DFT results

PBEsol+DMFT run on Ti2IrSi2 [P4/mbm] finished: calculated band gap = 0.00 eV
HISS run on Ru2VO6 [P42/mnm] finished: calculated band gap = 0.00 eV